{"compound": "Sr2YAu4Ga3", "space_group": "P-4m2", "method": "r²SCAN", "absorption cross section per particle volume (C_abs/V) for a small sphere immersed in water, 400 to 700 nm [μm²/μm³]": 23, "absorption cross section per particle volume (C_abs/V) for a small sphere immersed in water, 700 to 1350 nm [μm²/μm³]": 5.7}
{"compound": "Rh4InSb3", "space_group": "Pm", "method": "r²SCAN", "absorption cross section per particle volume (C_abs/V) for a small sphere immersed in water, 400 to 700 nm [μm²/μm³]": 14, "absorption cross section per particle volume (C_abs/V) for a small sphere immersed in water, 700 to 1350 nm [μm²/μm³]": 3.6}
{"compound": "MgGa12Al6", "space_group": "R-3m, No. 166", "method": "r²SCAN", "absorption cross section per particle volume (C_abs/V) for a small sphere immersed in water, 400 to 700 nm [μm²/μm³]": 5.2, "absorption cross section per particle volume (C_abs/V) for a small sphere immersed in water, 700 to 1350 nm [μm²/μm³]": 1.2}
{"compound": "Cs3Ag2Br6", "space_group": "I4/mmm", "method": "r²SCAN+rVV10", "absorption cross section per particle volume (C_abs/V) for a small sphere immersed in water, 400 to 700 nm [μm²/μm³]": 3.5, "absorption cross section per particle volume (C_abs/V) for a small sphere immersed in water, 700 to 1350 nm [μm²/μm³]": 7.7}
{"compound": "LiPdIn2", "space_group": "Fm-3m, No. 225", "method": "r²SCAN", "absorption cross section per particle volume (C_abs/V) for a small sphere immersed in water, 400 to 700 nm [μm²/μm³]": 13, "absorption cross section per particle volume (C_abs/V) for a small sphere immersed in water, 700 to 1350 nm [μm²/μm³]": 6.7}
{"compound": "Y2Cu2Si3", "space_group": "Cmcm", "method": "r²SCAN", "absorption cross section per particle volume (C_abs/V) for a small sphere immersed in water, 400 to 700 nm [μm²/μm³]": 12, "absorption cross section per particle volume (C_abs/V) for a small sphere immersed in water, 700 to 1350 nm [μm²/μm³]": 4.8}
{"compound": "Y3PdGa3", "space_group": "C2/m", "method": "r²SCAN", "absorption cross section per particle volume (C_abs/V) for a small sphere immersed in water, 400 to 700 nm [μm²/μm³]": 23, "absorption cross section per particle volume (C_abs/V) for a small sphere immersed in water, 700 to 1350 nm [μm²/μm³]": 6.4}
{"compound": "V3Cr", "space_group": "R-3m, No. 166", "method": "r²SCAN", "absorption cross section per particle volume (C_abs/V) for a small sphere immersed in water, 400 to 700 nm [μm²/μm³]": 9.7, "absorption cross section per particle volume (C_abs/V) for a small sphere immersed in water, 700 to 1350 nm [μm²/μm³]": 4.1}
{"compound": "Sc4Mg3Co", "space_group": "P4/mmm, No. 123", "method": "r²SCAN", "absorption cross section per particle volume (C_abs/V) for a small sphere immersed in water, 400 to 700 nm [μm²/μm³]": 22, "absorption cross section per particle volume (C_abs/V) for a small sphere immersed in water, 700 to 1350 nm [μm²/μm³]": 6.7}
{"compound": "Rh5Pt3", "space_group": "Cmmm, No. 65", "method": "r²SCAN", "absorption cross section per particle volume (C_abs/V) for a small sphere immersed in water, 400 to 700 nm [μm²/μm³]": 7.3, "absorption cross section per particle volume (C_abs/V) for a small sphere immersed in water, 700 to 1350 nm [μm²/μm³]": 1.5}
{"compound": "Rh2CuZn", "space_group": "P4/mmm", "method": "r²SCAN", "absorption cross section per particle volume (C_abs/V) for a small sphere immersed in water, 400 to 700 nm [μm²/μm³]": 18, "absorption cross section per particle volume (C_abs/V) for a small sphere immersed in water, 700 to 1350 nm [μm²/μm³]": 4.5}
{"compound": "La8Cu2Au", "space_group": "C2/m, No. 12", "method": "r²SCAN", "absorption cross section per particle volume (C_abs/V) for a small sphere immersed in water, 400 to 700 nm [μm²/μm³]": 19, "absorption cross section per particle volume (C_abs/V) for a small sphere immersed in water, 700 to 1350 nm [μm²/μm³]": 3.8}